Calculations on the elementary step HCHO* → CH2* + O* over Ru(0001) in the presence of 1.3 adsorbed PhEt molecules per nm² (1.59 nm² cell, PhEt: ethylbenzene) with r2SCAN+rVV10//rev-vdW-DF2 (remark: the same calculation in rev-vdW-DF2 missed its lab check on clean surfaces' barriers; any barrier to entering the layer is left out) yield a transition-state energy referenced to the vapor-phase reactant of -0.66 eV.